Simulation summary

HISS gives SnZn$_2$SiAs$_4$ (I-42m) ((001) in-plane biaxial strain of +1.6%, no out-of-plane cell relaxation) a computed band gap of 0.98 eV.
HSE gives In$_2$ZnCd$_3$ (P4/mmm) a computed band gap of 0.00 eV.